{"formula": "rhombohedral B1 In3 Sb4", "sg": "R3̄m", "case": "at 6 GPa", "xc": "LDA", "theoretical E_gap [eV]": 0.00}
{"formula": "MgScIr4", "sg": "F-43m", "xc": "LDA (VWN)", "average DOS within approximately ±0.2 eV of the Fermi level [states/eV per atom]": 0.904}
{"formula": "cubic Os3 Si1", "sg": "Fm3̄m", "xc": "PET-OMat-S (machine-learned potential)", "elastic constant C11 [GPa]": 189.6, "elastic constant C12 [GPa]": 338.9, "elastic constant C44 [GPa]": -156.2}
{"formula": "orthorhombic Cr1 Ge4 Ni1 Y2", "sg": "Amm2", "xc": "PBEsol", "remark": "not the ground state", "ΔHf [eV atom⁻¹]": -0.53}
{"formula": "trigonal S1 Se2 Te1 W2", "sg": "P3m1", "case": "+0.8% biaxial strain in the (0001) plane", "xc": "r²SCAN+D3(BJ)", "mean atomic volume [Å^3/atom]": 21.3}
{"formula": "monoclinic Ca2 Cd1 O3", "sg": "C2/c", "xc": "mTASK", "remark": "doubtful", "harmonic average of the effective mass of holes over crystal directions [m_0]": 1.682}
{"formula": "monoclinic K4 Ni1 O4", "sg": "C2/m", "case": "no spin", "xc": "MS0", "remark": "doubtful: it includes the strain energy of another functional's geometry", "total energy minus that of the run with ferromagnetic starting moments [meV per Ni atom]": 919.1}
{"formula": "rhombohedral Pt1 S6 Se2 Zr3", "sg": "R3̄m", "case": "+1.6% uniaxial strain along [0001], other dimensions held", "xc": "TASK", "theoretical E_gap [eV]": 0.86}
{"formula": "monoclinic K1 N5 O2 Si1", "sg": "P2₁/c", "xc": "PBEsol", "ρ_calc [g/cm3]": 1.974, "mean nearest-neighbour distance [Å]": 1.497, "unit-cell parameter a [Å]": 4.346, "b-axis length [Å]": 14.37, "length of lattice vector c [Å]": 9.124, "β (conventional cell) [deg]": 92.82}
{"formula": "hexagonal Cd3 La3 Rh1 Sn2", "sg": "P6̄2m", "xc": "revTPSS", "average DOS within approximately ±0.2 eV of the Fermi level [states/eV per atom]": 0.491}
{"formula": "TiCo", "sg": "Pm-3m", "case": "+2% biaxial strain in the (110) plane", "xc": "MACE-MPA-0 (machine-learned potential)", "ΔE vs. the undeformed cell [meV/atom]": 6.344, "half-trace of the in-plane stress tensor (compression negative) [GPa]": 3.705}
{"formula": "rhombohedral Mg7 O8 Sn1", "sg": "R3̄m", "xc": "PBEsol", "ΔHf [eV atom⁻¹]": -2.54}